Simulation summary

At the MN12-L level, Bi2O2Te (space group No. 139) (-0.8% (110) biaxial strain) shows a density of electronic states g(E) within roughly 0.2 eV on either side of the Fermi level of 0.035 states/eV per atom.
According to HSEsol+SOC, Ti3C2N (space group P-3m1) (on the lattice of Zr3C2N) has a density of electronic states g(E) within roughly 0.2 eV on either side of the Fermi level of 0.215 states/eV per atom.
At the DFT-PBEsol level, Zr2AlN (space group R-3m) shows a density of electronic states g(E) within roughly 0.2 eV on either side of the Fermi level of 0.367 states/eV per atom, an average electron speed at the Fermi level of 4.553 10⁵ m/s, an intraband plasma frequency ω_p (isotropic average) of 3.941 eV, a Drude plasma frequency for light polarized in the basal plane of 3.932 eV, a bare c-axis plasma frequency ω_p,c of 3.960 eV and a directionally averaged resistivity–mean free path product of 17.23 10⁻¹⁶ Ω m².
At the GAM level, TiPd3Zn2 (space group No. 123) shows a density of electronic states g(E) within roughly 0.2 eV on either side of the Fermi level of 0.613 states/eV per atom, a spin polarization ratio near the Fermi energy of -0.66 % and a maximum local spin moment of 0.307 μ_B.
According to DFT (LDA), MoVB4 (space group Immm) has a density of electronic states g(E) within roughly 0.2 eV on either side of the Fermi level of 0.466 states/eV per atom.
According to MS0, Hf4CN3 (space group No. 221) has a density of electronic states g(E) within roughly 0.2 eV on either side of the Fermi level of 0.257 states/eV per atom.
According to DFT (LDA), V2Al (space group No. 139) has a density of electronic states g(E) within roughly 0.2 eV on either side of the Fermi level of 0.885 states/eV per atom and an average electron speed at the Fermi level of 2.856 10⁵ m/s.
At the DFT (r2SCAN) level, VReP2 (space group No. 164) shows a density of electronic states g(E) within roughly 0.2 eV on either side of the Fermi level of 0.506 states/eV per atom, an average electron speed at the Fermi level of 4.270 10⁵ m/s, an intraband plasma frequency ω_p (isotropic average) of 4.673 eV, a Drude plasma frequency for light polarized in the basal plane of 4.568 eV, a bare c-axis plasma frequency ω_p,c of 4.876 eV and a directionally averaged resistivity–mean free path product of 11.38 10⁻¹⁶ Ω m².
According to DFT-PBEsol, CsCl-type CoSi (-0.75% (001) biaxial strain) has a density of electronic states g(E) within roughly 0.2 eV on either side of the Fermi level of 0.820 states/eV per atom, an average electron speed at the Fermi level of 2.786 10⁵ m/s, a spin polarization ratio near the Fermi energy of -48.99 %, a maximum local spin moment of 0.498 μ_B, a total energy per atom referenced to zero strain of -1.665 meV/atom and an avg. in-plane stress (+ = tension) of 1.627 GPa.
According to AM05, HfZr2 (space group No. 187) has a density of electronic states g(E) within roughly 0.2 eV on either side of the Fermi level of 1.031 states/eV per atom, an average electron speed at the Fermi level of 3.193 10⁵ m/s, an intraband plasma frequency ω_p (isotropic average) of 4.160 eV, a Drude plasma frequency for light polarized in the basal plane of 4.261 eV, a bare c-axis plasma frequency ω_p,c of 3.952 eV and a directionally averaged resistivity–mean free path product of 12.18 10⁻¹⁶ Ω m².
At the HSEsol level, TaNb2W3C3 (space group No. 156) shows a density of electronic states g(E) within roughly 0.2 eV on either side of the Fermi level of 0.284 states/eV per atom.
At the PBEsol+SOC level, TiNbMoRu (space group F-43m) shows a density of electronic states g(E) within roughly 0.2 eV on either side of the Fermi level of 0.773 states/eV per atom.
According to hybrid DFT (HSE06), SrPtGe3 (space group No. 107) (uniaxial strain ε = +2.4% along [001]) has a density of electronic states g(E) within roughly 0.2 eV on either side of the Fermi level of 0.267 states/eV per atom, a total energy per atom referenced to zero strain of 3.501 meV/atom and an applied uniaxial stress (σ > 0 for tension) of 2.171 GPa.
According to HSE03, Hf3Si2 (space group P4/mbm) (-1% biaxial strain in the (110) plane) has a density of electronic states g(E) within roughly 0.2 eV on either side of the Fermi level of 0.557 states/eV per atom, a total energy per atom referenced to zero strain of 3.376 meV/atom and an avg. in-plane stress (+ = tension) of -3.013 GPa.
At the DFT-PBEsol level, La4Co2Zn2BC (space group I4/mmm) shows a density of electronic states g(E) within roughly 0.2 eV on either side of the Fermi level of 0.645 states/eV per atom.
According to r2SCAN+rVV10, CoNi5 (space group No. 123) (uniaxial strain ε = -1.6% along [110]) has a density of electronic states g(E) within roughly 0.2 eV on either side of the Fermi level of 1.060 states/eV per atom, a spin polarization ratio near the Fermi energy of -75.73 % and a maximum local spin moment of 1.986 μ_B.